* unsupported 6-cation-layer HfO2 (101) slab cleaved from the tetragonal P42/nmc phase, indexed on a 3.6 × 3.6 × 5.2 Å cell, with 2 H2O taken up on each face, doped with 1 Al for Hf and 1 interstitial H per 45 Å² cell, dopants in the second cation layer at the face with the lower vacuum level before doping: PBEsol on r²SCAN+rVV10 geometries (remark: not checked against measurements; the doped film is only metastable) solution energy (taking up corundum and H2O and giving off monoclinic HfO2) 0.540 eV per Al